When α-NaAlO$_2$ is calculated with GAM, the median energy of the optical transitions is 11.84 eV.
When Ba$_2$HfS$_4$ (space group I4/mmm) is calculated with DFT-r2SCAN, the median energy of the optical transitions is 5.479 eV.
We ran SCAN on Li$_2$TiF$_6$ (space group Fm$\bar{3}$m) and found that its median energy of the optical transitions is 9.251 eV.
When NaCuF$_2$ (space group P6$_3$/mmc) is calculated with TASK, the median energy of the optical transitions is 10.76 eV.
When Sc$_3$Rb$_2$CuO$_6$ (space group C2/m) is calculated with DFT-r2SCAN, the median energy of the optical transitions is 7.969 eV.
When Sc$_3$RbCu$_2$O$_6$ (space group C2/m) is calculated with DFT-HSE06, the median energy of the optical transitions is 8.965 eV.
When Sr$_3$Lu$_2$O$_5$Te (space group P4/mmm) (with the lattice vectors of Sr$_3$Sc$_2$O$_5$Te) is calculated with DFT-r2SCAN, the median energy of the optical transitions is 7.248 eV.
We ran DFT-r2SCAN on K$_2$TiF$_6$ (space group Fm$\bar{3}$m) and found that its median energy of the optical transitions is 11.88 eV.